A surface Pd atom (bonded to 9 Pd, and to Cl of the adsorbate; 0.1 Å above the adsorbate-free surface's top heavy atom; one of 6 alike) beside the adsorbed product of the step TiCl4 → TiCl3* + Cl* on clean (111) surface of palladium (adsorbate coverage of 0.95 per nm²) was studied in r2SCAN ΔSCF on r2SCAN+rVV10 geometries (remark: its lab check passed, but had no case like this; the product may have lower forms), where its Pd 3d5/2 core-level binding energy relative to EF (calibrated against one experimental peak) equals 334.88 eV, its EB(Pd 3d5/2) − EB(substrate Pd 3d5/2) equals -0.20 eV, its initial-state contribution to the Pd 3d5/2 core-level shift relative to the substrate peak equals -0.36 eV and its ΔBE_final(Pd 3d5/2) vs. substrate peak equals 0.16 eV.